Computed values

Within r²SCAN+rVV10, a single Co adatom on 1 ML pseudomorphic Pd/Cu(111) (remark: this method missed its lab check on metal adatoms; a lower site may have been missed; the added element's arrangement is assumed; one such structure, met by chance) is found to have a ΔE_ads relative to the free atom, after incorporation into or rearrangement of the surface of -3.608 eV.